DFT results

PET-OMat-S+D3(BJ) (machine-learned potential) gives tetragonal Be1 S2 Zn1 [I-42d] a K_0 of 87 GPa.

SevenNet-0 (machine-learned potential) gives rhombohedral As6 Os1 Ru8 [R-3] a K_0 of 180 GPa.

DFT-r2SCAN gives tetragonal Co1 Cu2 Zr1 [I4/mmm] a K_0 of 163 GPa.

DFT-r2SCAN gives orthorhombic Mo1 Ti2 Zn2 Zr1 [Cmmm] a K_0 of 127 GPa.

DFT-r2SCAN gives Zr4Au4Al3Ga [P-43m] a K_0 of 128 GPa.

EAM (force field) predicts that cubic Pd4 Pt1 Zr1 [F-43m] has a K_0 of 201 GPa.

DFT-PBEsol gives cubic Na3 Nb1 Se4 [I-43m] a K_0 of 23 GPa.

PET-OMAD-S (machine-learned potential) gives Y6Cu6TeSe2 [P-62m] a K_0 of 75 GPa.

PET-OMAD-S (machine-learned potential) predicts that monoclinic Hf3 N4 Zr2 [C2/m] has a K_0 of 211 GPa.

MACE-MPA-0 (machine-learned potential) gives orthorhombic Pt2 Si3 Y3 [Cmcm] a K_0 of 100 GPa.

PET-OMat-S (machine-learned potential) gives cubic Au2 Ga1 Mn1 [Fm-3m] a K_0 of 106 GPa.

DFT-PBEsol gives monoclinic ordered In0.4Al0.6P0.2As0.8 [Cm] a K_0 of 68 GPa.